DFT results

ordered Ta1.5Nb0.5Ni (100) (Fmm2), spin-restricted by DFT (r2SCAN) -> work function 4.31 eV
TaBaO3 (100) (Pm-3m) by r²SCAN+rVV10 -> work function 2.03 eV
Mg3Cu2 (P4132), (210) surface by DFT (LDA) -> work function 3.69 eV
Al8Au3 (150) (Cmmm) by DFT (r2SCAN) -> work function 4.18 eV
SnNb12Si5C6 (0001) (P-62m) by DFT (r2SCAN) -> work function 4.71 eV
Ba3SiO4 (I4/mcm), (001) surface by DFT (r2SCAN) -> work function 2.53 eV
La3Os4Ir2 (P-3m1), (0001) surface by r²SCAN+rVV10 -> work function 2.66 eV
Ni4CaB4 (100) (P4_2/n), spin-restricted by DFT (r2SCAN) -> work function 2.75 eV